Simulation summary

wurtzite AlN (space group P63mc), Tc on Al's site, net spin 4 μB at charge 0 and 5 μB at charge -1, in a metastable form at charge 0 by DFT-HSE06 → mass-weighted displacement ΔQ between the charge states (0/-1) 2.04 amu^½ Å, largest displacement of an atom between the charge states (0/-1) 0.26 Å
monoclinic HfO2 (space group P21/c), Sn on Hf's site next to interstitial H, net spin 1 μB at charge 0 and 0 μB at charge -1, in a metastable form at charge -1 by DD-r²SCAN (remark: one charge is never the lowest (negative U)) → mass-weighted displacement ΔQ between the charge states (0/-1) 2.02 amu^½ Å, largest displacement of an atom between the charge states (0/-1) 0.18 Å
C (space group Fd-3m), Tc on C's site, net spin 1 μB at charge 0 and 0 μB at charge -1 by DFT-r2SCAN → mass-weighted displacement ΔQ between the charge states (0/-1) 0.18 amu^½ Å, largest displacement of an atom between the charge states (0/-1) 0.01 Å
alpha-Al2O3 (space group R-3c), Re on Al's site, net spin 2 μB at charge 0 and 1 μB at charge -1 by DD-r²SCAN → mass-weighted displacement ΔQ between the charge states (0/-1) 1.35 amu^½ Å, largest displacement of an atom between the charge states (0/-1) 0.11 Å
MgO (space group Fm-3m), lithium substitutional on magnesium, N↑ − N↓ equivalent to 1 μB at q = 0 and 0 μB at q = -1 by DD-r²SCAN → mass-weighted displacement ΔQ between the charge states (0/-1) 1.54 amu^½ Å, largest displacement of an atom between the charge states (0/-1) 0.22 Å
Si-I, defect pair of interstitial silicon and bismuth at a substitutional site, N↑ − N↓ equivalent to 0 μB at q = +3 and 1 μB at q = +2 by DD-r²SCAN (remark: one charge is never the lowest (negative U); the pair isn't bound at some charges) → mass-weighted displacement ΔQ between the charge states (+3/+2) 2.94 amu^½ Å, largest displacement of an atom between the charge states (+3/+2) 0.48 Å
4H-CSi, defect pair of a titanium substitutional on silicon and a phosphorus substitutional on carbon, on the quasi-cubic site of C and the quasi-cubic site of Si, net spin 0 μB at charge +1 and 1 μB at charge 0 by DFT-HSE06 → mass-weighted displacement ΔQ between the charge states (+1/0) 0.85 amu^½ Å, largest displacement of an atom between the charge states (+1/0) 0.09 Å
HfZrO4 (space group Pc), Ta on Hf's site next to interstitial H, net spin 0 μB at charge +2 and 1 μB at charge +1 by DFT-HSE06 (remark: one charge is never the lowest (negative U); the pair isn't bound at some charges) → mass-weighted displacement ΔQ between the charge states (+2/+1) 1.62 amu^½ Å, largest displacement of an atom between the charge states (+2/+1) 0.11 Å